{"compound": "Rb4TlH5", "space_group": "R-3m, no. 166", "method": "HSE06 hybrid DFT", "formation energy per atom [eV per atom]": -0.04}
{"compound": "Sr2Ca2Bi2Se", "space_group": "I4/mmm, no. 139", "method": "DFT (PBEsol)", "mean atomic volume [Å³ per atom]": 34.8}
{"compound": "KGeP", "space_group": "R3m", "method": "PET-OMat-S (machine-learned potential)", "B0 [GPa]": 33}
{"compound": "MgGeIn2Ga2O8", "space_group": "Cm, no. 8", "method": "HSE06 hybrid DFT", "mean atomic volume [Å³ per atom]": 11.8}